Computed values

Task: estimate the r2SCAN result for tetragonal LiSrCdInSe4 in I-4.
Answer: hydrogenic donor binding energy 24.1 meV, hydrogenic donor radius 24.0 angstrom and effective static dielectric constant seen by a point charge 12.4

Task: estimate the r2SCANh result for hexagonal Ca23PtSb8(BO3)8 in P-6m2.
Answer: magnetic moment 0.0 μ_B/atom

Task: estimate the r2SCAN result for cubic Laves phase CaPt2.
Answer: density ρ 12.76 g/cm3, energy relative to competing phases -99 meV/atom, cohesive energy per atom 5.51 eV/atom and D(EF) 0.68 per eV per atom

Task: estimate the r2SCAN result for tetragonal HfZr3O8 in P-42m.
Answer: magnetic moment 0.0 μ_B/atom

Task: estimate the r2SCAN result for tetragonal Hf2Co2SbAs in I-42d.
Answer: density ρ 10.83 g/cm3, energy relative to competing phases 28 meV/atom and cohesive energy per atom 5.33 eV/atom

Q: What does r2SCAN+rVV10 give for the wolframite-type InVO4(111) surface in P2/c?
A: The surface formation energy is 1.1 J m-2.

Task: estimate the r2SCAN result for the tetragonal TiNiCu2(110) surface in I4/mmm (no spin).
Answer: surface formation energy 2.2 J m-2

Task: estimate the r2SCAN+rVV10 result for tetragonal NH4Rb4Mn2Cl9 in I-4m2.
Answer: minimum VB1–VB2 splitting over states near the VBM 0.00 eV, hole effective mass in the lightest direction 6.80 mₑ, splitting between the spin-up and spin-down valence band maxima 0.00 eV and vertical energy spacing from the valence band edge to the next band below 0.02 eV

Task: estimate the r2SCAN result for Y3IrGe2 in Pnma.
Answer: magnetic moment 0.1 μ_B/atom

Task: estimate the r2SCAN result for the tetragonal Mg5Mo6O15(100) surface in I-4m2.
Answer: surface formation energy 1.1 J m-2

Measurements on Fe3Al0.5Si0.5 (alloy, Fm-3m) find a saturation moment per atom of 1.18 μB (spontaneous magnetisation at 300 K, vibrating sample magnetometer).
Q: What does r2SCAN give for Fe6AlSi in Fm-3m?
A: The site magnetic moment (max.) is 2.61 Bohr magnetons, the net magnetization is 1.81 T, the absolute value of the spin polarization at EF is 29 % and the energetic preference for ferromagnetism over the lowest-lying alternative ordering is 140 meV per magnetic atom.

Q: What does HSE06 give for Zn15GeSe16 in I-43m?
A: The calculated band gap including spin-orbit coupling is 1.48 eV, the density ρ is 5.08 g/cm3 and the energy relative to competing phases is 38 meV/atom.

Q: What does r2SCAN+U give for tetragonal RaCuO2 in P42/mmc?
A: The calculated direct band gap is 0.68 eV.

Q: What does r2SCAN give for monoclinic Mg8Rh4BeB23 in Pm?
A: The shear modulus of elasticity is 126 GPa and the Young's modulus is 308 GPa.

Q: What does r2SCAN give for VMo in Pm-3m?
A: The bulk modulus K is 239 GPa.

Task: estimate the r2SCAN+rVV10 result for trigonal TaTeSe in P-3m1.
Answer: site magnetic moment (max.) 0.39 Bohr magnetons, net magnetization 0.00 T, absolute value of the spin polarization at EF 0.00 % and energetic preference for ferromagnetism over the lowest-lying alternative ordering -8 meV per magnetic atom